Computed values

Ba2CaRuO6 (space group I4/m, tetragonal); PBEsol (remark: not the ground state); N(E) within ~0.4 eV of EF 0.413 states/eV per atom; spin polarization ratio near the Fermi energy 58.75 %; Voigt–Reuss–Hill shear modulus 40.94 GPa; Young's modulus E in the Hill approximation 110.4 GPa; stiffness matrix element C11 192.0 GPa; stiffness matrix element C12 94.72 GPa